Simulation summary

a free-standing (111) film of 5 cation layers cut from cubic (Fm-3m) HfO2, with 2 × (O replaced by 2 F) on each face per 44 Å² cell
functional: r²SCAN on r²SCAN+rVV10 geometries
remark: not checked against measurements; the film left that phase as it relaxed, and what it became depends on the search
excess energy per surface area (mean of both faces, relative to the crystal and free HF and H2O at 0 K): -0.752 J/m²
energy relative to the bulk monoclinic (P21/c) phase and free HF and H2O at 0 K: 26.7 meV per cation
magnitude of the difference between its faces' vacuum levels: 0.00 eV

free-standing (111) slab of polar orthorhombic (Pca21) Hf0.5Zr0.5O2 with 5 cation layers, slab with 4 additional O per side in a 45 Å² cell forming surface peroxide, c as the polar axis, Hf planes alternating with Zr planes
functional: one-shot HSE06 on r²SCAN+rVV10 orbitals and geometries
remark: not checked against measurements; includes the effect of the field from its faces' net charge
excess energy per surface area (mean of both faces, relative to the crystal and free O2 at 0 K): 2.262 J/m²
energy relative to the bulk monoclinic (P21/c) phase and free O2 at 0 K: 707.1 meV per cation
energy change from the bare film (per O added as a peroxide, taking up O2, negative if favorable): 0.685 eV

a free-standing (0001) film of 4 cation layers cut from hexagonal (P-3m1) La2O3, indexed on a 3.9 × 3.9 × 6.1 Å cell, 2×2 cell, with 3 HF taken up on each face per 53 Å² cell
functional: PBEsol on r²SCAN+rVV10 geometries
remark: not checked against measurements; the film left that phase as it relaxed, and what it became depends on the search; the phase may yet survive in DFT
excess energy per surface area (mean of both faces, relative to the crystal and free HF at 0 K): -1.040 J/m²
energy relative to the bulk hexagonal (P-3m1) phase and free HF at 0 K: -433.6 meV per cation
energy change from the bare film (per HF taken up, negative if favorable): -2.039 eV

freestanding (110)-oriented film of rocksalt GaN (Fm-3m, 10 cation layers thick), 2 by 2 cell, each surface having taken up 3 H2O for every 50 Å²
functional: r²SCAN on r²SCAN+rVV10 geometries
remark: not checked against measurements; the film's outer layers changed phase
excess energy per surface area (mean of both faces, relative to the crystal and free H2O at 0 K): -1.474 J/m²
energy relative to the bulk wurtzite (P63mc) phase and free H2O at 0 K: 698.0 meV per cation